First-principles data

zinc-blende GaAs, interstitial Fe atom, ground-state structure at each charge state q; DD-r²SCAN; E(2+/+) - E_VBM 0.14 eV; d(ET − EV)/dp, +2/+1 level -46 meV/GPa; pressure coefficient of EC − ε(+2/+1) 159 meV/GPa
decomposition of CH3OH* to CH2OH* + H* over Ru(10-15) in the presence of coadsorbed cyclopentadienyl (Cp) at 1.8 nm⁻², slab cell with a surface area of 1.69 nm²; harmonic transition-state theory on rev-vdW-DF2 (remark: this method missed its lab check on clean surfaces' barriers; the barrier may be too high, as the path starts above the reactants' lowest state); log10(kf/s⁻¹) at 200 °C 6.0; log10(kf/s⁻¹) at 300 °C 7.0; log10(kf/s⁻¹) at 400 °C 7.7; lg(k_rev/s⁻¹) at 300 °C, site-normalised, unit coverages 3.4
the reaction Si3H8* → SiH3SiH2* + SiH3* on Si-terminated NbSi2(10-12) precovered with 7.8 CH3O per nm², 1.53 nm² cell; harmonic transition-state theory on rev-vdW-DF2 (remark: this method missed its lab check on clean surfaces' barriers; the surface itself rearranges; only an estimate, as no saddle converged); base-10 logarithm of the reaction probability per incident gas molecule at 300 °C, if not blocked by the layer -22.4
a single Si adatom on monolayer 1T-ZrS2; PBEsol (remark: not checked against measurements); atomic adsorption energy with respect to the isolated atom (negative means binding) -3.697 eV
clean α-Al2O3(0001), surface Al atom (bonded to 3 O, and to Cl of the adsorbate; 0.7 Å above the adsorbate-free surface's top heavy atom) beside intact adsorbed WOCl4, 0.73 nm⁻² coverage; r²SCAN+rVV10 (remark: partly dissociated, with a bond stretched by over 18%; at best metastable, as a reacted form is lower; a bond of the surface opens); minimum Al–O bond length 1.70 Å; longest Al–O bond length 1.88 Å; bond length between surface Al and adsorbate Cl 2.21 Å
gaseous LaCl3(NCMe), name: (acetonitrile)trichlorolanthanum; binary-encounter-Bethe (BEB) theory on G0W0 levels//ωB97X-D3(BJ) (remark: not checked against measurements); maximum of the total ionization cross section σ_ion(E) for electron collisions 22.7 Å²; electron energy at the ionization cross section maximum 68 eV
atomic H on Ir(111) pre-covered by 1,1,1,5,5,5-hexafluoropentane-2,4-dionate at 2.5 per nm², 1.61 nm² cell, hfac: hexafluoroacetylacetonate; optB88-vdW//rev-vdW-DF2 (remark: the same calculation in rev-vdW-DF2 missed its lab check on clean surfaces); formation energy E_f with respect to gaseous H2 -0.42 eV
gas-phase dissociative electron attachment e⁻ + S(OH)(OtBu) → S(OtBu) + OH⁻; PBE0-D3(BJ)//ωB97X-D3(BJ) (remark: not checked against measurements); thermochemical onset at 0 K 1.43 eV
rhombohedral LaAlO3, Mg replacing Al adjacent to an Al-site vacancy, ground-state structure at each charge state q; HSE06 (remark: the pair may not be bound; not checked against measurements); E(2−/4−) - E_VBM 1.53 eV
h-BN, Si replacing B adjacent to an interstitial H atom, at the measured lattice, charge +1, spin 1/2, about Cs symmetry, nucleus: N with 1 H at 1.03 Å, 2 B at 1.52 Å and 1 Si at 1.80 Å, 1.8 Å from the atom with the most spin; PBEsol on HSE06 geometries (remark: this charge is never the stable one); ¹⁴N isotropic hyperfine coupling constant 36.8 MHz; ¹⁴N anisotropic hyperfine constant b (A∥ = a + 2b) 2.91 MHz; ¹⁴N NQCC 1.63 MHz; atomic spin population (Voronoi partitioning) 0.060 electrons
reaction Ni(EtCp)* → Ni(cyclo[C(CHCH3)CHCHCHCH])* + H* on Al-terminated Ni2Al3(10-11); optB88-vdW//rev-vdW-DF2 (remark: the same calculation in rev-vdW-DF2 missed its lab check); activation barrier relative to the adsorbed reactant 1.06 eV
bilayer of WSSe (S-W-Se from the bottom) on WSSe (Se-W-S from the bottom) with its upper layer shifted 1/6 of the cell's long diagonal from AbA AbA stacking, under a vertical pressure of 4 GPa, sites lettered from the bottom, anions in capitals, AbA BcB is at 1/3; r²SCAN+rVV10 (remark: not checked against measurements); enthalpy relative to AbA BcB stacking 120.10 meV per unit cell; interlayer separation measured between the facing planes of atoms 3.077 Å; electrostatic potential difference (vacuum above minus vacuum below) -23.8 mV